Calculated properties

SrGd2ThAs4 (P2/c)
functional: r2SCAN meta-GGA
formation energy from the elements: -1.7 eV atom⁻¹

BSb (F-43m)
functional: r2SCAN+rVV10
formation energy from the elements: 0.3 eV atom⁻¹

KNa3Ca2Si2S8 (P2)
functional: HSE06 hybrid DFT
formation energy from the elements: -1.4 eV atom⁻¹

SrGe3Si4 (No. 166)
functional: r2SCAN meta-GGA
formation energy from the elements: -0.2 eV atom⁻¹

Rb3O (No. 12)
functional: optB86b-vdW
formation energy from the elements: -0.8 eV atom⁻¹

SiP (No. 188)
functional: r2SCAN+rVV10
formation energy from the elements: -0.2 eV atom⁻¹
measured: SiP (Cmc21): formation enthalpy -15 kcal/mol

NaMoO2 (P63/mmc)
functional: r2SCAN+U
formation energy from the elements: -2.0 eV atom⁻¹

Ge4Te5 (P-3m1)
functional: r2SCAN+rVV10
formation energy from the elements: 0.0 eV atom⁻¹

NdZn2GaGe (No. 107)
functional: r2SCAN meta-GGA
formation energy from the elements: -0.5 eV atom⁻¹

Cs2Pt3HfTe6 (R-3m)
functional: r2SCAN+rVV10
formation energy from the elements: -0.7 eV atom⁻¹

LiAg2O3 (No. 59)
functional: r2SCAN meta-GGA
formation energy from the elements: -0.6 eV atom⁻¹

KPrSnSe3 (P3m1)
functional: r2SCAN+rVV10
formation energy from the elements: -1.5 eV atom⁻¹